Pd monomer on Ru(0001); transition-state theory on RPBE with r2SCAN+rVV10's prefactor (remark: the same calculation in r2SCAN+rVV10 missed its lab check on barriers); Γ_hop per path in the easiest direction at 25 °C: 1.2e+10 s⁻¹; Γ_hop per path in the easiest direction at 100 °C: 3.2e+10 s⁻¹
Zr monomer on Ta(100); transition-state theory on RPBE with r2SCAN+rVV10's prefactor (remark: the same calculation in r2SCAN+rVV10 missed its lab check on barriers; functionals disagree on its spin); Γ_hop per path in the easiest direction at 25 °C: 40000 s⁻¹; Γ_hop per path in the easiest direction at 100 °C: 1.5e+06 s⁻¹; Γ_hop per path in the easiest direction at 250 °C: 9.1e+07 s⁻¹; Γ_hop per path in the easiest direction at 400 °C: 9e+08 s⁻¹
isolated In adatom on clean Ta-terminated θ-TaN(0001); transition-state theory on rev-vdW-DF2 (remark: the same calculation in r2SCAN+rVV10 missed its lab check on barriers); Γ_hop per path in the easiest direction at 25 °C: 6.1e+10 s⁻¹
isolated Y adatom on graphene; transition-state theory on rev-vdW-DF2 (remark: the same calculation in r2SCAN+rVV10 missed its lab check on barriers; assumes that the spin changes freely along the path; the prefactor is assumed, and may be tenfold off); Γ_hop per path in the easiest direction at 25 °C: 3e+08 s⁻¹; Γ_hop per path in the easiest direction at 100 °C: 2.8e+09 s⁻¹; Γ_hop per path in the easiest direction at 250 °C: 3.8e+10 s⁻¹; Γ_hop per path in the easiest direction at 400 °C: 1.7e+11 s⁻¹
isolated Fe adatom on single-layer hexagonal BN; transition-state theory on PBEsol with r2SCAN+rVV10's prefactor (remark: the same calculation in r2SCAN+rVV10 missed its lab check on barriers; only a scale, as the barrier is under 3 kT); Γ_hop per path in the easiest direction at 100 °C: 1e+11 s⁻¹; Γ_hop per path in the easiest direction at 250 °C: 2.2e+11 s⁻¹; Γ_hop per path in the easiest direction at 400 °C: 3.5e+11 s⁻¹
one niobium atom adsorbed on the bare (001) face of β-phase Mo2N; transition-state theory on r2SCAN+rVV10 with rev-vdW-DF2's prefactor (remark: this method missed its lab check on barriers; the adatom is metastable, as it's lower once it enters or rearranges the surface; the slab's magnetism may be an artefact); Γ_hop per path in the easiest direction at 25 °C: 36 s⁻¹; Γ_hop per path in the easiest direction at 100 °C: 5600 s⁻¹; Γ_hop per path in the easiest direction at 250 °C: 1.7e+06 s⁻¹; Γ_hop per path in the easiest direction at 400 °C: 4.1e+07 s⁻¹
a single O adatom on Cu(110); transition-state theory on RPBE with r2SCAN+rVV10's prefactor (remark: the same calculation in r2SCAN+rVV10 missed its lab check on barriers); Γ_hop per path in the easiest direction at 25 °C: 6.8e+08 s⁻¹; Γ_hop per path in the easiest direction at 100 °C: 3.5e+09 s⁻¹; Γ_hop per path in the easiest direction at 250 °C: 2.3e+10 s⁻¹; Γ_hop per path in the easiest direction at 400 °C: 6.3e+10 s⁻¹
one Au adatom on strained Ag(111) (εxx = εyy = +3%); transition-state theory on r2SCAN+rVV10 (remark: not checked against measurements); Γ_hop per path in the easiest direction at 25 °C: 4.3e+10 s⁻¹
In monomer on Re(0001); transition-state theory on PBEsol with r2SCAN+rVV10's prefactor (remark: the same calculation in r2SCAN+rVV10 missed its lab check on barriers; only a scale, as the barrier is under 3 kT); Γ_hop per path in the easiest direction at 250 °C: 1.6e+11 s⁻¹; Γ_hop per path in the easiest direction at 400 °C: 2.6e+11 s⁻¹
a single Hf adatom on Mg(0001); transition-state theory on RPBE with r2SCAN+rVV10's prefactor (remark: the same calculation in r2SCAN+rVV10 missed its lab check on barriers; the adatom is partly embedded, or the surface buckles under it; only a scale, as the barrier is under 3 kT); Γ_hop per path in the easiest direction at 25 °C: 7.1e+10 s⁻¹; Γ_hop per path in the easiest direction at 100 °C: 1.2e+11 s⁻¹; Γ_hop per path in the easiest direction at 250 °C: 2.3e+11 s⁻¹; Γ_hop per path in the easiest direction at 400 °C: 3.3e+11 s⁻¹
a single Co adatom on bare ZrN(100); transition-state theory on rev-vdW-DF2 with r2SCAN+rVV10's prefactor (remark: the same calculation in r2SCAN+rVV10 missed its lab check on barriers; the program warned about an electronic state); Γ_hop per path in the easiest direction at 25 °C: 0.027 s⁻¹; Γ_hop per path in the easiest direction at 100 °C: 20 s⁻¹; Γ_hop per path in the easiest direction at 250 °C: 39000 s⁻¹; Γ_hop per path in the easiest direction at 400 °C: 2.5e+06 s⁻¹
a single Nb adatom on Pd(111); transition-state theory on r2SCAN+rVV10 with PBEsol's prefactor (remark: this method missed its lab check on barriers; the slab's magnetism may be an artefact); Γ_hop per path in the easiest direction at 25 °C: 1.4e+11 s⁻¹
one Mn adatom on strained Rh(111) (εxx = εyy = +1.5%); transition-state theory on RPBE with PBEsol's prefactor (remark: not checked against measurements); Γ_hop per path in the easiest direction at 25 °C: 2e+10 s⁻¹; Γ_hop per path in the easiest direction at 100 °C: 5.1e+10 s⁻¹
B monomer on Hf(0001); transition-state theory on r2SCAN+rVV10 with PBEsol's prefactor (remark: this method missed its lab check on barriers; the slab's magnetism may be an artefact); Γ_hop per path in the easiest direction at 25 °C: 1100 s⁻¹; Γ_hop per path in the easiest direction at 100 °C: 110000 s⁻¹; Γ_hop per path in the easiest direction at 250 °C: 2.2e+07 s⁻¹; Γ_hop per path in the easiest direction at 400 °C: 4.2e+08 s⁻¹
a single Zn adatom on monolayer MoTe2; transition-state theory on HSE06//r2SCAN+rVV10 with r2SCAN+rVV10's prefactor (remark: the same calculation in r2SCAN+rVV10 missed its lab check on barriers; only a scale, as the barrier is under 3 kT); Γ_hop per path in the easiest direction at 25 °C: 4.5e+11 s⁻¹; Γ_hop per path in the easiest direction at 100 °C: 5.3e+11 s⁻¹; Γ_hop per path in the easiest direction at 250 °C: 6.2e+11 s⁻¹; Γ_hop per path in the easiest direction at 400 °C: 6.9e+11 s⁻¹
a single Ga adatom on bare InAs(110); transition-state theory on HSE06//r2SCAN+rVV10 with r2SCAN+rVV10's prefactor (remark: the same calculation in r2SCAN+rVV10 missed its lab check on barriers); Γ_hop per path in the easiest direction at 25 °C: 1.3e+09 s⁻¹; Γ_hop per path in the easiest direction at 100 °C: 5.6e+09 s⁻¹; Γ_hop per path in the easiest direction at 250 °C: 2.9e+10 s⁻¹; Γ_hop per path in the easiest direction at 400 °C: 7.2e+10 s⁻¹